DFT results

wurtzite-derived Zn2PN3 (100)/orthorhombic OsAs2 (010); r2SCAN+rVV10; work of separation (WoS): 0.966 J m-2; shortest interfacial contact distance: 1.95 Å; interface dipole Δ: -0.746 eV
P63/mmc InSe(0001) on Fm-3m SrF2(111); r2SCAN+rVV10; work of separation (WoS): 0.307 J m-2; shortest interfacial contact distance: 3.42 Å; interface dipole Δ: -0.150 eV
rhombohedral antimony (01-15)/cubic strontium sulfide (100); r2SCAN+rVV10 (remark: this method failed a lab check: work of separation); work of separation (WoS): 0.316 J m-2
titanium disilicide (021) (Cmcm)/rock-salt magnesium oxide (100); r2SCAN+rVV10 (remark: this method failed a lab check: work of separation); work of separation (WoS): 0.698 J m-2